Crystal	Symmetry	Case	Method	Result
AgGaSi2P4	#121	-	HSE06+D3	magnetic moment 0.00 μB/atom
sodium sulfite (Na2SO3)	#147	(01-11)-oriented surface	r2SCAN+rVV10	surface energy 0.58 J/m2
LaSbSiO6	#11	-	r²SCAN	volume 13.4 Å³/atom
CsHg2AlTe4	#152	temperature: 300	r²SCAN	lattice thermal conductivity in its best direction at 300 K by the Boltzmann equation in r2SCAN 0.43 W/(m K); mean lattice thermal conductivity with one isotope of each element at 300 K by the Boltzmann equation in r2SCAN 0.35 W/(m K); share of the heat-carrying phonons' scattering that is by four-phonon collisions at 300 K by the Boltzmann equation in r2SCAN 17.0 %; free path beyond which half of the heat is carried at 300 K by the Boltzmann equation in r2SCAN 10.1 nm; lattice thermal conductivity along a at 300 K by the Boltzmann equation in r2SCAN 0.43 W/(m K); lattice thermal conductivity along b at 300 K by the Boltzmann equation in r2SCAN 0.43 W/(m K)
ScInSe2	#166	-	HSE06	calculated band gap 0.49 eV
Sc2Zr3N4	#164	-	r²SCAN	volume 13.1 Å³/atom
Li3Mo2N4	#166	spin-orbit: if heavy	r²SCAN	logarithmic mean energy of the phonons that couple in r2SCAN, with any correction for spin-orbit coupling 34.7 meV; London penetration depth without defects in r2SCAN, with any correction for spin-orbit coupling 83 nm; coherence length without defects in r2SCAN, with any correction for spin-orbit coupling 331 nm; product of λ and the phonons' mean square energy in r2SCAN, with any correction for spin-orbit coupling 918 meV²
TaBO4	I41/amd	gap: G0W0	MPB, on r2SCAN with the gap of G0W0@r2SCAN	shortest wavelength at which a waveguide's dispersion is anomalous 494 nm